crystal	space group	method	remark	energy relative to the P-6m2 order with 12% unlike pairs [meV/atom]
CrMoP2	P-3m1	HSEsol	doubtful: it includes the strain energy of another functional's geometry	-2.888